Computed values

| compound | case | theory | remark | harm. freq. [cm⁻¹] |
|---|---|---|---|---|
| α-cristobalite SiO2(101) with 4.9 single silanols per nm² | gain peak (mostly the antisymmetric C-H stretch of CH3 bonded to O) in the infrared difference spectrum (after less before, reacting groups only, field normal to the surface, 20 cm-1 line width) of the step O-Hf(OMe)3* → O-HfH(OMe)2* + H2C=O (earlier: Hf(OMe)4 monomer binds at O-H and loses OMe as MeOH), 1.6 nm² cell | r2SCAN+rVV10 | such values missed their lab check in r2SCAN+rVV10; the product may have lower forms | 3098 |